Calculated properties

DFT (LDA) gives the (010) facet of Ni2AuAgSn4 [C2/m] (4.1 Å film) an electron work function of 4.5 eV.